First-principles data

Li₃TlTe₃ (space group Pm-3m)
functional: PBE
remark: without LO-TO splitting
top optical phonon: 172 cm-1

Ti₄S₃SeTe₄ (space group P3m1)
functional: r2SCAN
computed band gap: 0.00 eV